VN (P-6m2), Ir migration by the vacancy mechanism, on V's site, paired with a vacancy of V; PBEsol on r2SCAN geometries (remark: the same calculation in r2SCAN missed its lab check); activation energy of diffusion at a fixed vacancy concentration: 2.39 eV
the reaction CoO(Me-amd)* → CoO* + Me-amd* on Co(0001), Me-amd: N,N'-dimethylacetamidinate; harmonic transition-state theory on optB88-vdW//rev-vdW-DF2 (remark: the same calculation in rev-vdW-DF2 missed its lab check on barriers; the saddle has no imaginary mode on a rigid slab); log₁₀ of the forward rate constant k_f (s⁻¹) at 200 °C: 4.0; log₁₀ of the forward rate constant k_f (s⁻¹) at 300 °C: 5.4; log₁₀ of the forward rate constant k_f (s⁻¹) at 400 °C: 6.4; log10 of the reverse rate constant in s⁻¹ at 300 °C, per site at unit coverages: 8.9
thermal ALD of Ru on Ru(0001) from [RuCl2(CO)3]2, then AlH3(N(CH3)3), doses: 10 Pa for 2 s then 100 Pa for 10 s, with 5 s purges; a mean-field microkinetic model on RPBE//rev-vdW-DF2 (worse than guessing on published processes) (remark: this model missed its lab check; the model has no sink for the precursor's carbon, so any that stays limits growth; some by-products' volatility is assumed; saturation is unsure, as dense layers rebuild the surface; growth; the co-reactant alone keeps depositing its own metal); net Ru growth per cycle at 100 °C: 2.2 atoms/nm²
the reaction Ti(CH3CH(CH3)O)4* → Ti(CH3CH(CH3)O)3* + CH3CH(CH3)O* on Si/Ti-terminated C54-TiSi2(131) (axes a < b < c); optB88-vdW//rev-vdW-DF2 (remark: the same calculation in rev-vdW-DF2 missed its lab check; the barrier may be too low, as DFT didn't follow the whole path); activation energy from the adsorbed reactant: 0.17 eV; apparent activation energy relative to the gas-phase reactant: -3.84 eV
bixbyite In2O3 (Ia-3), Ti on In's site next to interstitial O, charge -1, on the In site with 6 O at 2.13 to 2.23 Å; r²SCAN; Bader charge on a single O atom at 3.0 Å from the defect centre: -1.29 e; Bader charge on a single In atom at 3.0 Å from the defect centre: 1.95 e; Bader charge on a single O atom at 3.2 Å from the defect centre: -1.28 e; Bader charge on a single In atom at 3.2 Å from the defect centre: 1.93 e; average Bader charge of 2 O atoms 3.4 Å from the defect center: -1.27 e; average Bader charge of 2 O atoms 3.5 Å from the defect center: -1.27 e
MgZnSe2 (P-4m2), P on Se's site, an ordered alloy; G0W0@r2SCAN + r2SCAN+rVV10 relaxation energies (remark: the host's gap may be too narrow; not converged with the cell's size; not checked against measurements); (0/-) thermodynamic transition level above the valence band edge: 1.32 eV
an extra Na atom in amorphous Sc2O3, charge +1, mean over cells; DD-PBE0 on r2SCAN geometries (remark: not checked against measurements; a learned potential made the glass; a lower path may be missing); ΔE‡ for 10 Å migration from the lowest-energy site: 1.98 eV
AlN (aluminum nitride), (B_Al–Sc_Al) defect complex, lowest-energy configuration for each charge state; DD-r2SCAN (remark: not checked against measurements); Ω_rel for q = +1 with E_F at the valence-band maximum: 2.8 Å3; relaxation volume for q = +1, E_F at the CBM: 9.8 Å3; formation energy shift per percent of tensile biaxial (001) strain, q = +1, at E_F = E_V: -18 meV/%; lowest slope of formation energy vs. tensile strain among defect orientations, uniaxial stress along [100], charge +1, Fermi level at the valence band maximum: -43 meV/%; upper limit over orientations of the formation energy vs. tensile strain slope, uniaxial stress along [100], charge +1, Fermi energy at the valence band edge: 67 meV/%